Mg2ScNbO6 (R3), (11-20) surface, ending in O over 2 O, from the bulk band edges
functional: r²SCAN
electron affinity: 3.07 eV

orthorhombic hafnium oxide (#29), Mg-Sr pair (Mg_Hf–Sr_Hf)
functional: HSE
remark: the host may rearrange around Mg_Hf–Sr_Hf(0); the host may rearrange around Mg_Hf(0)
binding energy (positive if they attract) (Mg_Hf(0) + Sr_Hf(0) → Mg_Hf–Sr_Hf(0)): 1.86 eV

delafossite CuRhO2 (R-3m), interstitial Rh
functional: r²SCAN with HSE06 band edges
unpaired electrons (charge 0): 1

Li4TaNb3O12 (R3), Cr on Li's site, site 3a at 0 0 0.5
functional: r²SCAN with HSE06 band edges
remark: further charges may be stable
unpaired electrons (charge +5): 0.00
unpaired electrons (charge +4): 1
unpaired electrons (charge +3): 2
unpaired electrons (charge +2): 3
unpaired electrons (charge +1): 2

monoclinic ZrSi2O6 (#15), Si vacancy (V_Si)
functional: HSE
transition level above valence band (+3/+2): 0.31 eV
transition level below conduction band (+3/+2): 6.47 eV
transition level above valence band (+2/+1): 1.74 eV
transition level below conduction band (+2/+1): 5.05 eV
transition level above valence band (+1/0): 2.43 eV
transition level below conduction band (+1/0): 4.36 eV

monoclinic CaGa4(001) surface (#12), outermost layer Ga, subsurface 2 Ga
functional: r²SCAN
work function: 4.08 eV

orthorhombic Ti3RhN (#63), neutral Rh vacancy (V_Rh), rhodium-rich environment
functional: r²SCAN
unrelaxed formation energy: 3.57 eV
change of net moment: 0.0 μB

orthorhombic CaLu2O4 (#62), substitutional La impurity at the Ca site (La_Ca), optimal growth conditions for forming the defect
functional: r²SCAN with HSE06 band edges
remark: further charges may be stable
formation energy with Fermi level at valence band top (charge +1): -4.25 eV

orthorhombic Sr2ZnTiS5 (#36), Ti vacancy (V_Ti)
functional: r²SCAN with HSE06 band edges
remark: further charges may be stable; By its imaginary polar vibration the perfect crystal would distort at 0 K, and these numbers are for the undistorted form
transition level above valence band (+2/0): 0.55 eV
transition level below conduction band (+2/0): 0.73 eV
transition level above valence band (0/-2): 0.69 eV
transition level below conduction band (0/-2): 0.58 eV
transition level above valence band (-2/-4): 0.97 eV
transition level below conduction band (-2/-4): 0.31 eV

orthorhombic Ti3Sn(110) surface, outermost layer TiSn, subsurface Ti
functional: r²SCAN
outer atoms move out from slab middle (Sn): 0.05 Å
outer atoms move out from slab middle (Ti): -0.38 Å

Al(OH)2Br·2H2O (C2/c), (110) surface, ending in H over Br
functional: r²SCAN+rVV10
outer atoms move out from slab middle (H): -0.56 Å

Gd2WO6 (P212121), (120) surface, ending in half a plane of O over half a plane of O and O, from the bulk band edges
functional: r²SCAN
electron affinity: 3.21 eV

tetragonal HgZnTe2 (#115), antisite Te on the Zn sublattice (Te_Zn)
functional: HSE
remark: further charges may be stable
transition level above valence band (+2/+1): 0.07 eV
transition level below conduction band (+2/+1): 0.90 eV
transition level above valence band (+1/0): 0.24 eV
transition level below conduction band (+1/0): 0.73 eV

monoclinic Cd2ZnTe3 (#9), antisite Te on the Zn sublattice (Te_Zn)
functional: r²SCAN+rVV10 with HSE06 band edges
zero phonon line (electron capture at charge +1): 1.21 eV
relaxation energy (electron capture at charge +1): 0.35 eV
mean phonon energy (electron capture at charge +1): 14 meV
classical barrier to nonradiative capture (electron capture at charge +1): 0.51 eV
emission peak if radiative (electron capture at charge +1): 0.85 eV
emission width at 300 K (electron capture at charge +1): 0.32 eV

cubic lithium aluminum nitride (#206), H interstitial (H_i)
functional: r²SCAN with HSE06 band edges
remark: further charges may be stable
transition level above valence band (+1/-1): 2.85 eV
transition level below conduction band (+1/-1): 1.30 eV

D019 WIr3 (P63/mmc)
functional: r²SCAN
states at Fermi level with spin-orbit coupling: 0.50 per eV per atom
cohesive energy with spin-orbit coupling: 7.05 eV/atom